HSE06-D3(BJ)//r²SCAN+rVV10 predicts that the reaction O-H* + APTES → O-Si(OEt)2(C3H8N)* + EtOH (APTES = (3-aminopropyl)triethoxysilane) on amorphous SiO2 with 4.1 OH per nm² (1.45 nm² cell) (remark: r2SCAN+rVV10 missed its lab check on barriers; a lower path may exist; one patch of a glass that a learned potential made; the slab has a lower form) has an activation energy Ea referenced to the adsorbed state of 1.19 eV and a transition-state energy referenced to the reactants at infinite separation of -0.62 eV. rev-vdW-DF2//r²SCAN+rVV10 predicts that the reaction Cl* + H* → HCl(g) (recombinative desorption) at two neighbouring rebonded atoms at a step's foot (Si-Cl and Si-H) on otherwise Cl-terminated Si(001)-(2×1) with rebonded SB steps (4.73 nm² slab cell) (remark: r2SCAN+rVV10 missed its lab check on barriers; the saddle may be that of another motion) has a ΔE‡ of 2.67 eV, an Eb,rev referenced to the adsorbed products of 0.07 eV and a max(Ej − Ei) over all states i and later states j of the reaction path, including the desorbed state of 3.08 eV.